{"compound": "Er2Mo3O10(SeO3)2·H2O", "space_group": "P2_1/m", "method": "r2SCAN shifted to the HSE06 gap", "static refractive index n(0)": 2.08, "electronic part of the relative permittivity (εel)": 4.32, "real refractive index (589 nm)": 2.15, "static electronic birefringence": 0.123, "birefringence Δn at 589 nm": 0.143, "direct absorption edge (α = 1 μm⁻¹) [eV]": 3.48}
{"compound": "LaVF5", "space_group": "C2/c", "method": "r2SCAN+U", "E_form [eV atom⁻¹]": -3.77}
{"compound": "C6H5ClIN", "space_group": "P2_12_12_1", "method": "r2SCAN+rVV10", "electron effective mass along c [m₀]": 1.8, "me* along a [m₀]": 6.9, "electron effective mass along b [m₀]": 41}
{"compound": "FrLiMoO4", "space_group": "F-43m", "method": "r2SCAN + spin-orbit coupling", "spin-orbit-induced spin splitting in the valence band [meV]": 0.00, "magnitude of the conduction-band spin splitting [meV]": 4, "conduction band spin splitting parameter αc [eV Å]": 0.08}
{"compound": "MgGe2", "space_group": "R-3m", "method": "r²SCAN", "L* value": 74, "colour parameter a*": -2, "b*": -5, "C* value in CIELAB color space": 5}
{"compound": "C11H18N2Sn", "space_group": "P-1", "method": "r2SCAN+rVV10", "stiffness coefficient c45 [GPa]": 1.1, "stiffness coefficient c46 [GPa]": -1.7, "stiffness coefficient c56 [GPa]": 0.2}
{"compound": "Nb6CoRu", "space_group": "Pm-3", "system": "99Ru Mössbauer spectrum", "method": "r²SCAN", "δ(Ru) relative to metallic Ru [mm/s]": 0.19, "Ru Mössbauer quadrupole coupling constant e²qQ [mm/s]": -0.02}
{"compound": "AgAu3InGa", "space_group": "P2_1/m", "method": "r²SCAN", "DOS(EF) [per eV per atom]": 0.26}
{"compound": "La3Au2Ga3", "space_group": "Cmcm", "method": "r²SCAN", "L* value": 77, "colour parameter a*": -1, "b*": 4, "C* value in CIELAB color space": 4}
{"compound": "SrYCuSe3", "space_group": "Cmcm", "method": "r²SCAN", "E_form [eV atom⁻¹]": -1.80}
{"compound": "CaPd3Sb2", "space_group": "C2/m", "system": "121Sb Mössbauer spectrum", "method": "r²SCAN", "mean isomer shift δ with respect to InSb [mm/s]": 0.71}
{"compound": "Fr2SnS4", "space_group": "C2/m", "method": "r2SCAN+rVV10", "electric field gradient Vzz at Sn [×10²¹ V/m²]": -17.2, "quadrupole asymmetry parameter for tin": 0.34}
{"compound": "Zr5MnFe4", "space_group": "P4/mmm", "method": "r²SCAN", "average Bader charge of Zr [e]": 1.16, "average Bader charge of Mn [e]": -0.81, "average Bader charge of Fe [e]": -1.25}
{"compound": "TlFe(CO3)2", "space_group": "R-3", "method": "r2SCAN+U", "magnetic moment [μ_B/atom]": 0.00}
{"compound": "AgZn4Ga4", "space_group": "I4/mmm", "method": "r²SCAN", "Ga 4p electron count per atom (filled states)": 2.5, "occupied Ga 4p band centre relative to EF [eV]": -4.32}
{"compound": "Y3Ru2Zn9", "space_group": "Immm", "method": "r²SCAN", "Re(ε) at 633 nm": -10, "ε2 at 633 nm": 18}